Simulation summary

crystal  space group  method  remark  maximum zone-center phonon frequency (no LO-TO splitting) [cm^-1]
NbCo3Si4  R3  PBEsol  without LO-TO splitting  441